compound  space group  system  theory  remark  surface formation energy [J/m2]
Zr3NbAl2C2  P3m1  (11-20) surface, 4.8 Å film  HSE06 hybrid DFT  doubtful: it includes the strain energy of another functional's geometry  2.30
Al2As5BIn2 (11-20) surface  R3m, No. 160  slab thickness = 4.0 Å  HISS  doubtful: it includes the strain energy of another functional's geometry  0.41
Ru2V3W (010) surface  Cmmm, No. 65  slab thickness = 19.1 Å  r2SCAN meta-GGA  -  3.08
AsMnO8Y2 (100) surface  I-4m2, No. 119  slab thickness = 7.1 Å  HSE06 hybrid DFT  -  0.54
AuBaMg2 (001) surface  Cmcm, No. 63  slab thickness = 12.6 Å  HSE06 hybrid DFT  doubtful: it includes the strain energy of another functional's geometry  0.66
Mg2Ir3Zn6  C2/m  (100) surface, 8.6 Å film  r2SCAN+SOC  -  1.51
MgPt3Ga3  R-3  (10-11) surface, 11.0 Å film  PET-OMAD-S (machine-learned potential)  -  1.25
Be2SSe4Zn3 (100) surface  I-4m2, No. 119  slab thickness = 5.7 Å  HISS  doubtful: it includes the strain energy of another functional's geometry  0.48
Ag3Pt2Sc3 (10-10) surface  P-62m, No. 189  slab thickness = 6.3 Å  HSE06 hybrid DFT  doubtful: it includes the strain energy of another functional's geometry  1.77
LaNiSb  P63/mmc  (11-20) surface, 8.7 Å film  MACE-MPA-0 (machine-learned potential)  -  1.01
CuInMgTi (110) surface  P4mm, No. 99  slab thickness = 10.7 Å  BLYP  doubtful: it includes the strain energy of another functional's geometry  0.63
Sc2GeN  P63/mmc  (10-10) surface, 13.9 Å film  HSE06 hybrid DFT  doubtful: it includes the strain energy of another functional's geometry  1.90